{"compound": "Ru2NpSi", "space_group": "Fm-3m", "method": "DFT-r2SCAN", "average volume per atom [Å3/atom]": 16.0}